Calculated properties

- Cr2GaO7Sr2Y (Ima2, #46): r2SCAN+U B/G ratio 1.63, longitudinal acoustic velocity 6.17 km/s, speed of sound (transverse waves) 3.59 km/s, average speed of sound 3.98 km/s, characteristic Debye temperature Θ 500 K, minimum lattice contribution to the thermal conductivity 1.3 W/m-K
- F2Gd2OSe (P6_3/m, #176): r2SCAN meta-GGA B/G ratio 1.84, longitudinal acoustic velocity 4.65 km/s, speed of sound (transverse waves) 2.61 km/s, average speed of sound 2.91 km/s, characteristic Debye temperature Θ 339 K, minimum lattice contribution to the thermal conductivity 0.84 W/m-K
- Al16Pd7Sc6 (Fm-3m, #225): r2SCAN meta-GGA (remark: metallic, and in good metals electrons carry most of the heat) B/G ratio 1.79, longitudinal acoustic velocity 6.53 km/s, speed of sound (transverse waves) 3.69 km/s, average speed of sound 4.11 km/s, characteristic Debye temperature Θ 481 K, minimum lattice contribution to the thermal conductivity 1.2 W/m-K
- GaPt2Y2 (Immm, #71): r2SCAN meta-GGA (remark: metallic, and in good metals electrons carry most of the heat) B/G ratio 3.06, longitudinal acoustic velocity 4.14 km/s, speed of sound (transverse waves) 1.97 km/s, average speed of sound 2.22 km/s, characteristic Debye temperature Θ 241 K, minimum lattice contribution to the thermal conductivity 0.60 W/m-K